Simulation summary

Calculations on tetragonal TiNiCu2Al8 intermetallic in P422 (under biaxial strain of +1.2% in the (110) plane) with PBEsol yield a cell parameter a of 6.050 Å, a unit cell dimension c of 5.004 Å, a crystallographic density Dx of 4.077 g/cm3, a nearest-neighbor distance averaged over all atoms of 2.521 Å, a minimum first-shell distance around Cu of 2.502 Å and a distance from copper to the furthest atom in its first coordination sphere of 2.621 Å.